Within LAK on r2SCAN geometries, an O atom (neighbours Zn at 2.01 Å (which has 4 O), Zn at 2.03 Å (4 O), Zn at 2.03 Å (4 O), Zn at 2.04 Å (4 O); 1.97 Å from the defect) at an O vacancy (charge +1; the missing O was bonded to 4 Zn; nearest metals Zn at 1.8 Å, Zn at 1.9 Å, Zn at 2.0 Å, Zn at 3.0 Å and Zn at 3.3 Å) in amorphous In-Ga-Zn oxide (In:Ga:Zn = 1:1:4) (remark: not checked against measurements; a learned potential made the glass; it may ionize in a larger cell; this form is never the stable one in HSE06) is found to have a ¹⁷O Fermi contact term of -51.4 MHz, a smallest-magnitude ¹⁷O A-tensor principal component of -46.5 MHz, an intermediate-magnitude ¹⁷O A-tensor principal component of -46.8 MHz and a ¹⁷O HFC tensor principal value of greatest magnitude of -60.7 MHz.